With r2SCAN+rVV10 shifted to the HSE06 gap, we obtain for SbF5 in No. 15 an onset of direct absorption at 1 per μm of 6.80 eV, a computed onset above band gap of 0.47 eV, an onset of direct absorption at 10 per μm of 7.17 eV, a direct absorption at 589 nm of 0.00 per μm and an efficiency of an ideal solar cell 0.5 μm thick by direct absorption of 0.0 %.
Calculations on ordered Ba0.4Sr0.6Nb2O6 in No. 1 with r2SCAN shifted to the HSE06 gap yield an onset of direct absorption at 1 per μm of 4.43 eV, a computed onset above band gap of 0.81 eV, an onset of direct absorption at 10 per μm of 4.71 eV, a direct absorption at 589 nm of 0.00 per μm and an efficiency of an ideal solar cell 0.5 μm thick by direct absorption of 0.0 %.
With r2SCAN shifted to the HSE06 gap, we obtain for ordered Ba0.25Sr0.75Cu2B2O6 in No. 16 an onset of direct absorption at 1 per μm of 3.90 eV, a computed onset above band gap of 0.06 eV, an onset of direct absorption at 10 per μm of 3.96 eV, a direct absorption at 589 nm of 0.00 per μm and an efficiency of an ideal solar cell 0.5 μm thick by direct absorption of 0.1 %.
Calculations on La2Ti2O7 in P21 with r2SCAN shifted to the HSE06 gap yield an onset of direct absorption at 1 per μm of 4.58 eV, a computed onset above band gap of 0.10 eV, an onset of direct absorption at 10 per μm of 4.97 eV, a direct absorption at 589 nm of 0.00 per μm and an efficiency of an ideal solar cell 0.5 μm thick by direct absorption of 0.0 %.
With r2SCAN shifted to the HSE06 gap, we obtain for Ac2ScInO6 in No. 14 an onset of direct absorption at 1 per μm of 5.86 eV, a computed onset above band gap of 0.38 eV, an onset of direct absorption at 10 per μm of 6.30 eV, a direct absorption at 589 nm of 0.00 per μm and an efficiency of an ideal solar cell 0.5 μm thick by direct absorption of 0.0 %.
With r2SCAN shifted to the HSE06 gap, we obtain for ErTmO2S in P3m1 (remark: 4f levels left out) an onset of direct absorption at 1 per μm of 4.80 eV, a computed onset above band gap of 0.63 eV, an onset of direct absorption at 10 per μm of 5.64 eV, a direct absorption at 589 nm of 0.00 per μm and an efficiency of an ideal solar cell 0.5 μm thick by direct absorption of 0.0 %.
Calculations on Na2Al(OH)4Cl in No. 129 with r2SCAN shifted to the HSE06 gap yield an onset of direct absorption at 1 per μm of 6.97 eV, a computed onset above band gap of 0.48 eV, an onset of direct absorption at 10 per μm of 7.41 eV, a direct absorption at 589 nm of 0.00 per μm and an efficiency of an ideal solar cell 0.5 μm thick by direct absorption of 0.0 %.
Calculations on Rb2Cu(O2)Cl4 in No. 139 with r2SCAN+rVV10 shifted to the HSE06 gap yield an onset of direct absorption at 1 per μm of 3.91 eV, a computed onset above band gap of 1.02 eV, an onset of direct absorption at 10 per μm of 4.27 eV, a direct absorption at 589 nm of 0.00 per μm and an efficiency of an ideal solar cell 0.5 μm thick by direct absorption of 0.1 %.